HISS gives P incorporated on the O sublattice in quartz (SiO2) (P3_221, no. 154) (N↑ − N↓ equivalent to 1 μB at q = +2 and 2 μB at q = +1, higher-lying local minimum at q = +2) (remark: it has rearranged away from the named sites; the spin is unsure) a configuration-coordinate difference ΔQ between the q = +2 and q = +1 equilibrium geometries of 8.48 amu^½ Å and a largest single-atom relaxation between charge states +2 and +1 of 0.65 Å.

DFT-HSE06 predicts that Ru on Hf's site in monoclinic HfO2 (P21/c) (net spin 2 μB at charge 0 and 1 μB at charge -1) has a configuration-coordinate difference ΔQ between the q = 0 and q = -1 equilibrium geometries of 1.49 amu^½ Å and a largest single-atom relaxation between charge states 0 and -1 of 0.09 Å.

HISS predicts that C incorporated on the O sublattice in beta-Ga2O3 (C2/m, no. 12) (O site in a shell of 3 Ga, mean radius 1.87 Å, charge states +1 and 0 with net moments of 1 μB and 0 μB respectively) (remark: one charge is never the lowest (negative U)) has a configuration-coordinate difference ΔQ between the q = +1 and q = 0 equilibrium geometries of 2.59 amu^½ Å and a largest single-atom relaxation between charge states +1 and 0 of 0.20 Å.

HISS gives interstitial Ir in wurtzite GaN (P63mc) (net spin 1 μB at charge 0 and 0 μB at charge -1) a configuration-coordinate difference ΔQ between the q = 0 and q = -1 equilibrium geometries of 2.03 amu^½ Å and a largest single-atom relaxation between charge states 0 and -1 of 0.11 Å.

DD-r2SCAN gives Ge on Si's site in beta-Si3N4 (P63/m) (net spin 1 μB at charge -1 and 0 μB at charge -2) (remark: one charge is never the lowest (negative U); it has rearranged away from the named sites) a configuration-coordinate difference ΔQ between the q = -1 and q = -2 equilibrium geometries of 13.77 amu^½ Å and a largest single-atom relaxation between charge states -1 and -2 of 1.56 Å.

DFT-r2SCAN gives a complex of Cl incorporated on the C sublattice and a C vacancy in 4H-SiC (hexagonal–hexagonal C site pair, spin magnetic moment per defect of 0 μB at charge +1 and 1 μB at charge 0) a configuration-coordinate difference ΔQ between the q = +1 and q = 0 equilibrium geometries of 1.45 amu^½ Å and a largest single-atom relaxation between charge states +1 and 0 of 0.25 Å.

DFT-r2SCAN gives a complex of N incorporated on the O sublattice and an O vacancy in InGaZnO4 (P2/m, no. 10) (ordered cations, O-site coordination 2 Ga + 2 Zn (2.03 Å mean) and 3 In + 1 Zn (2.12 Å mean), magnetic moment 0 μB at charge +3 and 1 μB at charge +2) (remark: one charge is never the lowest (negative U); the pair isn't bound at some charges; an unsure charge correction; one charge would lose its carrier to a band) a configuration-coordinate difference ΔQ between the q = +3 and q = +2 equilibrium geometries of 9.88 amu^½ Å and a largest single-atom relaxation between charge states +3 and +2 of 1.59 Å.

DFT-r2SCAN gives a Cu interstitial in c-Si (spin-polarized, total moment 0 μB at charge state +1 and 1 μB at charge state 0) (remark: depends on the cell's size) a configuration-coordinate difference ΔQ between the q = +1 and q = 0 equilibrium geometries of 0.22 amu^½ Å and a largest single-atom relaxation between charge states +1 and 0 of 0.01 Å.

HISS predicts that P incorporated on the Al sublattice in sapphire (Al2O3) (spin-polarized, total moment 1 μB at charge state -3 and 0 μB at charge state -4) (remark: one charge is never the lowest (negative U); an unsure charge correction) has a configuration-coordinate difference ΔQ between the q = -3 and q = -4 equilibrium geometries of 3.21 amu^½ Å and a largest single-atom relaxation between charge states -3 and -4 of 0.31 Å.

DFT-r2SCAN gives a F interstitial in monoclinic ZrO2 (N↑ − N↓ equivalent to 1 μB at q = 0 and 0 μB at q = -1, higher-lying local minimum at q = -1) a configuration-coordinate difference ΔQ between the q = 0 and q = -1 equilibrium geometries of 3.24 amu^½ Å and a largest single-atom relaxation between charge states 0 and -1 of 0.34 Å.

HISS gives Mn incorporated on the Zn sublattice in wurtzite ZnO (spin-polarized, total moment 3 μB at charge state +2 and 4 μB at charge state +1) a configuration-coordinate difference ΔQ between the q = +2 and q = +1 equilibrium geometries of 1.99 amu^½ Å and a largest single-atom relaxation between charge states +2 and +1 of 0.19 Å.

DFT-HSE06 predicts that a Si vacancy near the interface of SiO2 on Si(001) under 1.5% biaxial tension (2.1 Å deep on the Si side of interface 1, 4 Si bonds at the site) (remark: one site in one model; a metastable level; the defect moves or rebonds away from this site; includes a wider rearrangement of the stack; this method missed its lab check; includes rebonding) has a configuration-coordinate difference ΔQ between the +1 and 0 charge states of 8.5 amu^½ Å.

DFT-HSE06 predicts that a complex of Be incorporated on the Al sublattice and an Al vacancy in w-AlN (spin-polarized, total moment 1 μB at charge state -1 and 0 μB at charge state -2) (remark: the spin is unsure; may be a broken-symmetry spin state; the pair isn't bound at some charges) has a configuration-coordinate difference ΔQ between the q = -1 and q = -2 equilibrium geometries of 1.00 amu^½ Å and a largest single-atom relaxation between charge states -1 and -2 of 0.09 Å.